| Compound | Symmetry | Functional | Formation energy [eV atom⁻¹] |
|---|---|---|---|
| Li2Te2O5 | Pccn | r²SCAN | -1.54 |
| LiLuO2 | P3m1 | PBE0 | -2.99 |
| VOF | Pna21 | r2SCAN+rVV10 | -2.95 |
| RbAgZrTe3 | P21/m | r2SCAN+rVV10 | -0.95 |
| Li3MnAgAs2 | I212121 | r²SCAN | -0.56 |
| Lu4Ag3F15 | P-6 | HSE | -3.36 |
| Rb2NbHO3 | I4mm | HSE | -1.89 |
| Rh2Ga | P-62m | GGA-PBE | -0.26 |
| TaW2 | P-3m1 | r²SCAN | -0.09 |
| Sr2Fe3O6Cl | P-421m | r²SCAN | -2.21 |
| La2GaPS6 | Pc | r²SCAN | -1.53 |
| K2FeAuCl6 | P21/c | r2SCAN+rVV10 | -1.44 |
| V2BAs | R-3m | GGA-PBE | -0.35 |
| MgCdS2 | F-43m | r²SCAN | -1.22 |
| WMoF6 | P4/mmm | r2SCAN+U | -2.61 |
| K2AuSb | Cmcm | r²SCAN | -0.62 |